Computed values

Within HSE06, substitutional potassium on the zirconium site (K(Zr)) in HZO (HfZrO₄) in P2₁, monoclinic (ordered alloy) is found to have a nearest-neighbour K–O distance, charge state +3 of 2.34 Å, an off-center distance of the K dopant, charge state +3 of 0.76 Å, a nearest-neighbour K–O distance, charge state +1 of 2.34 Å, an off-center distance of the K dopant, charge state +1 of 0.40 Å, a nearest-neighbour K–O distance, charge state -1 of 2.36 Å and an off-center distance of the K dopant, charge state -1 of 0.42 Å.